DFT-PBEsol run on SbPSe (P4/nmm) finished: E_form = 0.1 eV atom⁻¹
rVV10 run on IrTeBr (Pmmn) finished: volume = 26 Å³ per atom
MACE-MPA-0 (machine-learned potential) run on TaK2I6 (Fm-3m) finished: bulk modulus B = 11 GPa
DFT (r2SCAN) run on Nb2CoSb (P21/m) finished: mass density = 8.631 g cm⁻³, average nearest-neighbor distance = 2.533 Å, a-axis lattice constant = 5.409 Å, lattice constant b = 3.735 Å, cell length c = 7.344 Å, angle between the a and c axes of the conventional cell = 108.1 deg